compound, symmetry, system, theory, remark, result
"hydroxylated monoclinic HfO2(-111), with 2.3 terminal OH and 2.3 bridging OH per nm²", -, "O atom (in C2CoNO3; bonded to C; one of 2 alike) of the adsorbed product of the step Co(CO)3(NO) → Co(CO)2(NO)* + CO, coverage 0.76 per nm²", r2SCAN ΔSCF on r2SCAN+rVV10 geometries, "its lab check passed, but had no case like this; the product may have lower forms", initial-state O 1s chemical shift referenced to the substrate signal 2.22 eV
a-Al2O3/a-SiO2 stack, -, O atom (bonded to 2 Si at 1.61 to 1.62 Å with an angle of 150°; 2.3 Å from the defect's centre; 6.5 Å into the amorphous SiO2 from the other interface) at an O vacancy (charge +1; spin moment 1 μB; 5.9 Å into the amorphous SiO2 from the interface) in a stack, PBEsol ΔSCF on HSE06 geometries, atoms' shifts narrowly missed their lab check; one small model of the interface; includes this model's interface dipole, initial-state contribution to the O 1s core-level shift relative to the mean line position inside defect-free amorphous Al2O3 0.96 eV; final-state contribution to the O 1s core-level shift relative to the mean line inside defect-free amorphous Al2O3 0.43 eV
a-HfO2/a-InGaZn4O7 stack, -, O atom (bonded to 3 Zn at 1.94 to 2.08 Å and 1 In at 2.21 Å; 4.9 Å from the defect's centre; 3.3 Å into the amorphous InGaZn4O7 from the interface) at an O vacancy with added N (charge +2; spin moment 1 μB; 0.6 Å into the amorphous HfO2 from the interface) in a stack, PBEsol ΔSCF on HSE06 geometries, atoms' shifts narrowly missed their lab check; one small model of the interface; includes a wider rearrangement of the stack, O 1s initial-state shift referenced to the same atom without the defect 0.58 eV; final-state (screening) contribution to the O 1s binding energy shift relative to the same atom in the defect-free structure -0.09 eV
"Si0.5Ge0.5(100) passivated with OH on the Si end and H on the Ge end of every dimer, switching sides from one dimer to the next in the row", -, "O atom (bonded to Ru; one of 2 alike) of intact adsorbed RuO4, coverage = 0.82/nm2", r2SCAN ΔSCF on r2SCAN+rVV10 geometries, "not checked against measurements; one random arrangement of the alloy; at best metastable, as a reacted form is lower; a bond of the surface opens", initial-state contribution to the O 1s core-level shift relative to O bonded to Ru in gas-phase RuO4 -1.64 eV
clean β-Si3N4(10-10) surface, -, "O atom (bonded to O, and to Si of the surface; one of 2 alike) of intact adsorbed O3, coverage = 0.76/nm2", r2SCAN ΔSCF on r2SCAN+rVV10 geometries, not checked against measurements; a bond of the surface opens, O 1s BE shift due to initial-state effects (reference: O attached to one O in an isolated O3 molecule) -1.13 eV
bare (0001)-oriented slab of hexagonal La2O3, -, "surface O atom (bonded to 4 La; 1.1 Å below the adsorbate-free surface's top heavy atom) beside reacted SiH2I2 (split into H2ISi (on La and O) and I (on La)), coverage = 0.83/nm2", r2SCAN ΔSCF on r2SCAN+rVV10 geometries, "its lab check passed, but had no case like this; the substrate's O line converged slowly; other products may be lower", initial-state O 1s chemical shift referenced to the substrate signal -0.40 eV
"Ge(100)-(2×1), with one H on each dimer atom", -, "O atom (in Cl2MoO2; bonded to Mo) of reacted MoO2Cl2 (inserted into a surface Ge-Ge bond), coverage 0.78 per nm²", r2SCAN ΔSCF on r2SCAN+rVV10 geometries, not checked against measurements; other products may be lower, initial-state contribution to the O 1s core-level shift relative to O bonded to Mo in gas-phase MoO2Cl2 -0.49 eV
pristine monoclinic ZrO2(-111), -, "O atom (in C12H10Co2O6; bonded to C, and to Zr of the surface; O-C 1.15 Å, O-surface Zr 2.55 Å) of reacted dicobalt hexacarbonyl tert-butylacetylene (rearranged), coverage = 0.75/nm2", r2SCAN ΔSCF on r2SCAN+rVV10 geometries, "its lab check passed, but had no case like this; other products may be lower", initial-state O 1s chemical shift referenced to the substrate signal 3.45 eV
bare GaAs(110) surface, -, "O atom (bonded to H and C) of intact adsorbed HCOOH, coverage = 0.74/nm2", r2SCAN ΔSCF on r2SCAN+rVV10 geometries, not checked against measurements, initial-state contribution to the O 1s core-level shift relative to O bonded to H and C in gaseous HCOOH 1.06 eV
pristine bixbyite-type Y2O3(111), -, "O atom (in CHO2; bonded to C, and to Y of the surface) of reacted HCOOH (split into CHO2 (on Y) and H (on O)), coverage = 0.52/nm2", r2SCAN ΔSCF on r2SCAN+rVV10 geometries, "its lab check passed, but had no case like this; other products may be lower", initial-state O 1s chemical shift referenced to the substrate signal 1.86 eV
HfZrO4, Pc, "La–Y defect pair (La(Zr)–Y(Zr)), polar orthorhombic phase, Hf and Zr in alternate (001) planes, charge 0, atom: O with 1 O at 1.50 Å, 1 Hf at 2.13 Å, 1 Y at 2.16 Å and 1 La at 2.96 Å, 2.2 Å from the defect", r2SCAN ΔSCF, such values missed their lab check, "O 1s BE shift due to initial-state effects, relative to the same lattice site in the pristine bulk 2.63 eV"
α-cristobalite SiO2(101) with 4.9 single silanols per nm², -, "O atom (in F4HO2W; bonded to H and O; donating an H bond to O) of the adsorbed product of the step O-WF5* + H2O2 → O-WF4(OOH)* + HF (earlier: WF6 binds at O-H and loses F as HF), coverage 0.61 per nm²", r2SCAN ΔSCF on r2SCAN+rVV10 geometries, not checked against measurements; the product may have lower forms, "initial-state part of the O 1s BE shift, referenced to O bonded to H and O in gaseous H2O2 0.90 eV"
SiO2 on 4H-SiC(1-100), -, O atom (bonded to 1 H at 0.96 Å and 1 Si at 1.64 Å with an angle of 114°; bonded to the added H; 1.7 Å into the amorphous SiO2 from the interface) at interstitial H (charge 0; spin moment 1 μB; 1.8 Å into the amorphous SiO2 from the interface) in a stack, PBEsol ΔSCF on HSE06 geometries, "atoms' shifts narrowly missed their lab check; one small model of the interface; its carriers may lie in a trap of the stack's own; the H stays a proton, with its electrons on the stack's own atoms", initial-state contribution to the O 1s core-level shift relative to the mean line position inside defect-free amorphous SiO2 0.03 eV; final-state contribution to the O 1s core-level shift relative to the mean line inside defect-free amorphous SiO2 -0.53 eV
SiO2 on unstrained Si0.25Ge0.75(001), -, O atom (bonded to 2 Si at 1.64 to 1.65 Å with an angle of 157°; 3.5 Å from the defect's centre; 1.8 Å into the amorphous SiO2 from the interface) at a Ge dangling bond (backed by two Ge and one Si) (charge 0; spin moment 1 μB; 0.5 Å into the Si0.25Ge0.75 from the interface) in a stack, PBEsol ΔSCF on HSE06 geometries, atoms' shifts narrowly missed their lab check; one small model of the interface; the alloy is an ordered stand-in, initial-state contribution to the O 1s core-level shift relative to the mean line position inside defect-free amorphous SiO2 0.20 eV; final-state contribution to the O 1s core-level shift relative to the mean line inside defect-free amorphous SiO2 -0.72 eV
surface-hydroxylated (0001) α-Al2O3 (areal density of bridging OH = 15.3 nm⁻²), -, "O atom (in C4H10AlO4; bonded to 2 O) of the adsorbed product of the step O-AlMe(OiPr)* + O3 → O-AlMe(OCMe2-OOOH)* (earlier: AlMe2(OiPr) monomer binds at O-H and loses Me as CH4), coverage = 0.73/nm2", r2SCAN ΔSCF on r2SCAN+rVV10 geometries, "its lab check passed, but had no case like this; the product may have lower forms", initial-state O 1s chemical shift referenced to the substrate signal 4.33 eV
bare bixbyite In2O3(111), -, "surface O atom (bonded to 2 In, and to N of the adsorbate; 0.1 Å below the adsorbate-free surface's top heavy atom) beside reacted NF3 (split into NO (with O from the slab, on O) and 3 × F (on In)), coverage 0.56 per nm²", r2SCAN ΔSCF on r2SCAN+rVV10 geometries, "its lab check passed, but had no case like this; other products may be lower", initial-state O 1s chemical shift referenced to the substrate signal 1.95 eV
bare InP(110) surface, -, "O atom (bonded to H and O) of intact adsorbed H2O2, coverage = 0.68/nm2", r2SCAN ΔSCF on r2SCAN+rVV10 geometries, "not checked against measurements; at best metastable, as a reacted form is lower", "initial-state part of the O 1s BE shift, referenced to O bonded to H and O in gaseous H2O2 0.47 eV"
SiO2 on Si(001) (model 2), -, O atom (bonded to 2 Si at 1.62 to 1.64 Å with an angle of 133°; 2.6 Å from the defect's centre; 1.5 Å into the amorphous SiO2 from the interface) at interstitial H (charge 0; spin moment 1 μB; 0.1 Å into the Si from the interface) in a stack, PBEsol ΔSCF on HSE06 geometries, atoms' shifts narrowly missed their lab check; one small model of the interface, initial-state contribution to the O 1s core-level shift relative to the mean line position inside defect-free amorphous SiO2 0.18 eV; final-state contribution to the O 1s core-level shift relative to the mean line inside defect-free amorphous SiO2 -0.79 eV